Calculated properties

ZnAl2Se4 (space group I-4) | DFT-PBE | mean electronic dielectric constant ε∞: 6.296 | long-wavelength index of refraction (isotropic average): 2.509 | signed birefringence (nε − nω): 0.007
MgZn7O8 (magnesium zinc oxide) (space group Amm2, No. 38), neutral O vacancy defect (site 1 of 5), 32 atoms per supercell | DFT-r2SCAN | mean radial shift ⟨Δr⟩ of the defect's first neighbours (negative if inward): -0.195 Å | maximum change in position of a host atom: 0.213 Å
W2MoReS8 (space group Pm), sheet, 1 layer | PBE+D3(BJ) | average DOS within approximately ±0.2 eV of the Fermi level: 0.525 states/eV per atom
rock-salt hafnium carbide(001) slab, 13.9 Å thick film | RPBE | average DOS within approximately ±0.2 eV of the Fermi level: 0.127 states/eV per atom
HgAgAsS3 (space group Cc, No. 9), P at the S position (next to 2 Ag, 1 As and 1 Hg), P doping level: 5.56% | DFT-PBEsol | a-axis length: 6.629 Å | lattice constant b: 11.24 Å | length of lattice vector c: 7.643 Å | average distance from the impurity site to the 4 nearest atoms: 2.406 Å | atomic volume change ΔΩ/Ω0: -0.182 %
rock-salt TiC (space group Fm-3m), B substituting for C, 1 in 16 | DFT-PBEsol | substitutional energy: 1.2 eV
CoPtNi intermetallic (space group P3m1, No. 156), neutral Ni-on-Co antisite defect, 27-atom host supercell, chemical potentials taken from the elemental phases | DFT-PBE | energy of formation: -0.1 eV
cubic strontium fluoride (space group Fm-3m, No. 225), neutral F vacancy defect, 24-atom cell, F-rich growth conditions | r²SCAN+D3(BJ) (remark: doubtful: it includes the strain energy of another functional's geometry) | energy of formation: 7.0 eV
Cr2WMoSr4O12 (space group I4/mmm, No. 139) | DFT-PBE (remark: not the ground state) | net magnetization: 0.2 μ_B/atom
tricobalt tetraselenide, slab cut parallel to the (001) plane, thickness ~11 Å, S replacing the outermost Se atoms | DFT-r2SCAN | WF: 5.4 eV
HfSnS3Se (space group Cm), sheet, 2 layers | DFT-PBE (remark: doubtful) | electron affinity (EA): 6.4 eV
In2GaAlP4 (indium gallium aluminum phosphide) (space group R3m, No. 160), neutral Ga-on-In antisite defect (site 2 of 2), 32-atom host supercell, chemical potentials taken from the elemental phases | AM05 (remark: doubtful: it includes the strain energy of another functional's geometry) | energy of formation: -0.4 eV